Computed values

| formula | space group | case | functional | remark | result |
|---|---|---|---|---|---|
| Cu₃GaGe₄Y₂ | P4̄m2 | neutral germanium-on-copper antisite defect (4-fold site), 30-atom cell | rev-vdW-DF2 | - | density of states within about 0.4 eV of the Fermi level 0.337 states/eV per atom |
| Si5C | P2/m | neutral C vacancy, 48-atom cell | r2SCAN | - | density of states within about 0.4 eV of the Fermi level 0.147 states/eV per atom |
| pyrite-type CuS₂ | - | - | r2SCAN | - | density of states within about 0.4 eV of the Fermi level 0.486 states/eV per atom |
| GeIr₄Si₃Y₂ | P4̄m2 | - | r2SCAN-L | - | density of states within about 0.4 eV of the Fermi level 0.459 states/eV per atom |
| B₂BaRh₂ | I4/mmm | - | BLYP | - | density of states within about 0.4 eV of the Fermi level 0.288 states/eV per atom |
| IrNi₂Ru₄ | P3m1 | substitutional platinum on the ruthenium site (site 5 of 8), 12.5% Pt | PBEsol | - | density of states within about 0.4 eV of the Fermi level 1.223 states/eV per atom |
| CCrNZr | R3m | - | SCAN | not the ground state | density of states within about 0.4 eV of the Fermi level 0.231 states/eV per atom; spin polarisation near the Fermi level 51.84 %; largest spin moment on one atom 2.731 μB |
| AlB2-type B₂V | - | - | r2SCAN+rVV10 | - | density of states within about 0.4 eV of the Fermi level 0.369 states/eV per atom |
| BiGaSb₂Te₆ | P1 | substitutional arsenic on the tellurium site (site 2 of 6), 1 in 18 | HSE06 | doubtful: the cells may differ in a second way, such as a distortion that only some of them made, so their differences needn't come from the stated change | density of states within about 0.4 eV of the Fermi level 0.251 states/eV per atom |
| L10 AuCu | P4/mmm | Be substituting for Cu, 1 in 16 | HSE06 | - | density of states within about 0.4 eV of the Fermi level 0.241 states/eV per atom |
| Ca₃Cu₂Pt₇ | C2/m | - | r2SCAN | - | density of states within about 0.4 eV of the Fermi level 0.515 states/eV per atom |
| N₈TaY₃Zr₃ | R3̄m | - | SG4 | - | density of states within about 0.4 eV of the Fermi level 0.180 states/eV per atom |